| Crystal | Space group | Case | Functional | Remark | Result |
|---|---|---|---|---|---|
| clean GaN(10-10) | - | reaction Mg(C5H5)2(g) → MgC5H5* + C5H5* (dissociative adsorption; MgC5H5 goes to the N atom and C5H5 to the Ga atom) at two top atoms that face each other across a trough (bare Ga and bare N), 1.32 nm² cell | r2SCAN+rVV10 | crowded by its periodic images; the saddle covers only a later part of the step | ΔZPE‡ from the initial state of the path -0.02 eV; zero-point energy correction to the transition-state energy relative to the separated reactants -0.03 eV |
| monoclinic Ga<sub>2</sub>O<sub>3</sub> | - | Li atom occupying a Ga lattice site next to a Fe atom occupying a Ga lattice site (LiGa–FeGa), charge +1, spin 3, on the Ga site with 4 O at a mean 1.84 Å and the Ga site with 6 O at a mean 2.00 Å, about C1 symmetry, nucleus: Ga with 4 O at 1.82 to 1.90 Å, 5.42 Å from the atom with the most spin | HSE06 hybrid DFT | the isotropic part lacks core polarization | ⁶⁹Ga A-tensor eigenvalue of least magnitude -13.0 MHz; ⁶⁹Ga A-tensor eigenvalue of intermediate magnitude -13.5 MHz; principal value of A(⁶⁹Ga) with the greatest magnitude -13.7 MHz |
| Ta4N5 | I4/m | Be on N's site, the lowest of the inequivalent sites | optB86b-vdW on r2SCAN geometries | not checked against measurements | dissolution energy of Be with bulk Be and N<sub>2</sub> as reference states 3.21 eV |
| GeO<sub>2</sub> with an amorphous structure | - | one H2 molecule, at one cell's bottleneck, in a ring of 8 Ge and 8 O atoms, centred 2.21 Å from the nearest atom of the undisturbed glass, closest contact H to O 2.07 Å | rev-vdW-DF2 on r2SCAN+rVV10 geometries | not checked against measurements; a learned potential made the glass | activation energy for permeation, from the gas phase to the top of the easiest path through the glass 0.27 eV; percolation barrier for diffusion through the glass, measured from the deepest site 0.40 eV |
| amorphous mixed oxide of indium, gallium and zinc in the atomic proportions 3:1:1 | - | O atom (bonded to 4 In; 3.13 Å from the defect) at an O vacancy (charge +2; the missing O was bonded to 2 In, 1 Ga and 1 Zn; nearest metals Zn at 2.3 Å, In at 2.5 Å, In at 2.7 Å, Ga at 2.9 Å and In at 3.1 Å) | r2SCAN meta-GGA | not checked against measurements; a learned potential made the glass; without the cell's charged background, about 0.2 eV higher per unit of positive charge; with the core hole its sign may differ | initial-state contribution to the O 1s binding energy shift from the average over O atoms in the defect-free film 0.14 eV; initial-state contribution to the O 1s binding energy shift, referenced to the same atom with no defect present 0.03 eV |
| the gas-phase protolysis ScCl3 + CH3OH → Sc(CH3O)Cl2 + HCl | - | - | collision-limit rate theory on r2SCAN-D4//ωB97X-D3(BJ) | the same calculation in ωB97M-V missed its lab check on rates; no saddle was found, and the real rate may be far lower; the pair may be trapped as a complex | upper bound on log10(k<sub>∞</sub>/cm³ molecule⁻¹ s⁻¹) at 100 °C -11.1; upper bound on log10(k<sub>∞</sub>/cm³ molecule⁻¹ s⁻¹) at 200 °C -10.8; upper bound on log10(k<sub>∞</sub>/cm³ molecule⁻¹ s⁻¹) at 300 °C -10.6; upper bound on log10(k<sub>∞</sub>/cm³ molecule⁻¹ s⁻¹) at 400 °C -10.4 |
| AlN | - | Mg atom occupying an Al lattice site next to a Li atom occupying an Al lattice site (MgAl–LiAl), charge -1, spin 1, about Cs symmetry, nucleus: Mg with 4 N at 2.01 to 2.05 Å, part of the defect, 2.02 Å from the atom with the most spin | r2SCAN on HSE06 geometries | the isotropic part lacks core polarization | A<sub>iso</sub>(²⁵Mg) 1.75 MHz; ²⁵Mg axial hyperfine parameter b (A∥ = a + 2b) -0.28 MHz |
| an O vacancy with added 2 H near the interface of SiO2 on Si(001) (model 3) | - | 0.4 Å into the amorphous SiO2 from interface 1 | r2SCAN meta-GGA | one site in one model; not checked against measurements | total binding energy with respect to 2 isolated H atoms (positive = stable), with the charge state held at +2 6.35 eV; total binding energy with respect to 2 isolated H atoms (positive = stable), with the charge state held at 0 5.19 eV; binding energy of 2 H atoms with respect to free atoms, positive for bound, Fermi level at the Si valence-band edge 5.19 eV; binding energy w.r.t. 2 gas-phase H atoms (positive when bound), mid-gap Fermi level of Si 5.19 eV; binding energy relative to 2 free H atoms (positive if bound), Fermi level at the CBM of Si 5.19 eV |